DFT results

compound; system; functional; remark; result
Zr-site co-substituted BaZrO3 perovskite (1 In + 1 Ta, 8-f.u. cell); zero-stress geometry in P-1, lowest-energy atomic arrangement found, axes chosen so that apc ≤ bpc ≤ cpc; PBEsol on r²SCAN+rVV10 geometries; "not checked against measurements; its symmetry isn't settled"; "mean Z*aa(Ba) 2.76 e; ⟨Z*bb⟩ of Ba 2.76 e; mean barium Born dynamical charge along c 2.77 e; mean Z*aa(Zr) 6.05 e; ⟨Z*bb⟩ of Zr 6.05 e; mean zirconium Born dynamical charge along c 6.09 e"
perovskite BaZrO3 containing 1 Ba vacancy and 2 interstitial H per 8 formula units; most stable configuration found, relaxed to zero stress, Pmm2, apc ≤ bpc ≤ cpc; PBEsol on r²SCAN+rVV10 geometries; not checked against measurements; "mean Z*aa(Ba) 2.64 e; ⟨Z*bb⟩ of Ba 2.72 e; mean barium Born dynamical charge along c 2.75 e; mean Z*aa(Zr) 6.19 e; ⟨Z*bb⟩ of Zr 6.16 e; mean zirconium Born dynamical charge along c 5.55 e"
8-formula-unit BaTiO3 perovskite supercell with 1 La substituted for Ba and 1 Sc for Ti; unstressed R3m structure, one quasi-random configuration, a ≤ b ≤ c in pseudocubic notation; PBEsol on r²SCAN+rVV10 geometries; not checked against measurements; "mean Z*aa(Ba) 2.80 e; ⟨Z*bb⟩ of Ba 2.80 e; mean barium Born dynamical charge along c 2.80 e; mean Z*aa(La) 4.30 e; ⟨Z*bb⟩ of La 4.30 e; mean lanthanum Born dynamical charge along c 4.30 e"
perovskite-type BaTiO3/BaSnO3 superlattice with (001) interfaces; 1 and 1 cation planes in turn, stress-free, space group Amm2, pseudocubic axes a ≤ b; PBEsol on r²SCAN+rVV10 geometries; not checked against measurements; "mean Z*aa(Ba) 2.80 e; ⟨Z*bb⟩ of Ba 2.80 e; mean barium Born dynamical charge along c 2.76 e; mean Z*aa(Ti) 5.52 e; ⟨Z*bb⟩ of Ti 5.52 e; mean titanium Born dynamical charge along c 5.73 e"
perovskite BaTiO3 with 1 Ca for Ba and 1 Zr for Ti in 8 formula units; one quasi-random cell, stress-free, space group R3m, pseudocubic axes a ≤ b ≤ c; PBEsol on r²SCAN+rVV10 geometries; not checked against measurements; "mean Z*aa(Ba) 2.79 e; ⟨Z*bb⟩ of Ba 2.79 e; mean barium Born dynamical charge along c 2.79 e; mean Z*aa(Ca) 2.58 e; ⟨Z*bb⟩ of Ca 2.58 e; mean calcium Born dynamical charge along c 2.58 e"